Computed values

Sn6Fe4Y (space group I-42m, No. 121), (001) face, t_film = 9.4 Å / r2SCAN / average distance from each atom to its closest neighbor 2.602 Å / slab thickness d between the centres of the outermost atoms 9.286 Å / minimum nearest-neighbour distance 2.381 Å
GaNa4I5 (space group C2/m, No. 12), (100) face, t_film = 13.1 Å / HSE06 / average distance from each atom to its closest neighbor 3.058 Å / slab thickness d between the centres of the outermost atoms 11.98 Å / minimum nearest-neighbour distance 2.927 Å
Al4GaAg2 (space group R-3m, No. 166), (11-20) face, t_film = 7.5 Å / r2SCAN / average distance from each atom to its closest neighbor 2.685 Å / slab thickness d between the centres of the outermost atoms 5.830 Å / minimum nearest-neighbour distance 2.647 Å
Mg5Rh6Cu (space group Immm), (001) surface, 6.5 Å film / r2SCAN / average distance from each atom to its closest neighbor 2.584 Å / slab thickness d between the centres of the outermost atoms 4.537 Å / minimum nearest-neighbour distance 2.512 Å
Ir2FeTi3 (space group P4/mmm, No. 123), (110) face, t_film = 6.2 Å / r2SCAN / average distance from each atom to its closest neighbor 2.562 Å / slab thickness d between the centres of the outermost atoms 4.801 Å / minimum nearest-neighbour distance 2.452 Å
SrMgZnGa2 (space group I-4m2), (100) surface, 8.7 Å film / r2SCAN / average distance from each atom to its closest neighbor 2.719 Å / slab thickness d between the centres of the outermost atoms 6.823 Å / minimum nearest-neighbour distance 2.491 Å
Zr4CSb2As, (11-20)-oriented slab, roughly 7 Å in thickness, outermost Sb sites occupied by Sn / PBEsol / average distance from each atom to its closest neighbor 2.509 Å / geometric thickness (center to center of the outermost atoms) 6.378 Å / d_NN between a substituted site and the rest of the film 2.880 Å
Al2Ni2Y (space group I4/mmm, No. 139), (100) face, t_film = 3.9 Å / r2SCAN / average distance from each atom to its closest neighbor 2.439 Å / slab thickness d between the centres of the outermost atoms 1.952 Å / minimum nearest-neighbour distance 2.322 Å
NbN (space group I41md), (110) surface, 6.1 Å film / r2SCAN / average distance from each atom to its closest neighbor 2.129 Å / slab thickness d between the centres of the outermost atoms 4.997 Å / minimum nearest-neighbour distance 2.110 Å
GaCuAu4 (space group Cmmm, No. 65), (100) face, t_film = 8.3 Å / r2SCAN / average distance from each atom to its closest neighbor 2.597 Å / slab thickness d between the centres of the outermost atoms 6.660 Å / minimum nearest-neighbour distance 2.584 Å
Pd2InSb (space group P21/c), (100) surface, 7.9 Å film / r2SCAN / average distance from each atom to its closest neighbor 2.628 Å / slab thickness d between the centres of the outermost atoms 5.856 Å / minimum nearest-neighbour distance 2.599 Å
AlIn2Sb3 (space group Cmc21, No. 36), (100) face, t_film = 8.9 Å / PBEsol / average distance from each atom to its closest neighbor 2.829 Å / slab thickness d between the centres of the outermost atoms 6.387 Å / minimum nearest-neighbour distance 2.714 Å